Q: What does r2SCAN+rVV10 give for cubic LaBi(100) on cubic ScPtSb(110) (remark: this method failed a lab check: work of separation)?
A: The work of separation is 1.25 J/m².

Q: What does r2SCAN+rVV10 give for cubic Mg₂Si(110) on cubic ScAuSn(110)?
A: The work of separation is 2.32 J/m², the shortest distance across is 2.69 Å and the interface dipole is -0.654 eV.

Q: What does r2SCAN+rVV10 give for cubic PrCd(110) on cubic BP(110) (remark: this method failed a lab check: work of separation)?
A: The work of separation is 2.18 J/m².

Q: What does r2SCAN+rVV10 give for the rutile-type TiO₂(100)–Ir(001) interface (remark: this method failed a lab check: a work of adhesion's change between two substrates)?
A: The work of separation is 1.31 J/m², the work of adhesion (at most twice the metal's surface energy) is 1.31 J/m² and the contact angle is 129 degrees.